First-principles data

* wurtzite AlN [P6_3mc, #186], Zr(Al)-Ti(Al) associate, charge 0, spin 1, about Cs symmetry, nucleus: Al with 4 N at 1.86 to 1.89 Å, 5.46 Å from the atom with the most spin, mean of 2 alike: HSE06 hybrid DFT (remark: the ground state is unsure; the isotropic part lacks core polarization) principal ²⁷Al hyperfine coupling of smallest magnitude 5.16 MHz, intermediate-magnitude principal value of the ²⁷Al hyperfine tensor 5.38 MHz, principal ²⁷Al hyperfine coupling of largest magnitude 6.66 MHz